Simulation summary

Q: What does derived from HSE06, and from the study of self-trapping (r²SCAN, with the carrier's self-interaction removed), with any spin-orbit correction give for triclinic Ca₅Zn₇Mo₆O₃₀ in P-1, triclinic?
A: The calculated electron polaron level relative to the valence band maximum, with any spin-orbit correction to Eg is 1.80 eV.

Q: What does derived from HSE06, and from the study of self-trapping (r²SCAN, with the carrier's self-interaction removed), with any spin-orbit correction give for tetragonal hafnium germanate (HfGeO₄) in I4₁/amd, tetragonal?
A: The calculated electron polaron level relative to the valence band maximum, with any spin-orbit correction to Eg is 3.91 eV.

Q: What does derived from HSE06, and from the study of self-trapping (r²SCAN, with the carrier's self-interaction removed), with any spin-orbit correction give for Sr3TeO6 in P-1?
A: The calculated electron polaron level relative to the valence band maximum, with any spin-orbit correction to Eg is 2.74 eV.